DFT results

HfRe2S3Se2Te [Cm], -1.6% biaxial strain in the (001) plane by PBE0 (remark: doubtful: the step to a band edge, which was taken from another method's bands, may not hold here) → computed energy band gap 1.6 eV
BaBiSbZn [I4/mmm, No. 139] by PBEsol → bulk modulus B 40 GPa
AgI$_{5}$In$_{4}$ [R$\bar{3}$m, No. 166] by PBEsol (remark: doubtful) → ε$_{∞}$ (isotropic average) 9.220, isotropically averaged refractive index n(λ → ∞) 3.036
B$_{7}$P$_{4}$Sb$_{3}$ [R3m, No. 160] by HSE06 → computed smallest valence-to-conduction band gap at the same k-point 1.777 eV
TaNb2Ni2Al7 [Cm], +1% biaxial strain in the (100) plane by optB88-vdW → density of electronic states g(E) within roughly 0.4 eV on either side of the Fermi level 0.624 states/eV per atom
BiIn$_{2}$Te$_{6}$Y [Cm, No. 8] by HSE12 → computed energy band gap 0.9 eV
SeTeZr [P$\bar{3}$m1, No. 164] by rVV10 → elastic stiffness c33 42.51 GPa, elastic stiffness c44 12.14 GPa, Poisson's ratio ν$_{H}$ in the Hill approximation 0.240
CaZrO3 [P4/mbm] by PBEsol (remark: doubtful) → hole effective mass m$_{h}$* harmonically averaged over directions 0.743 m₀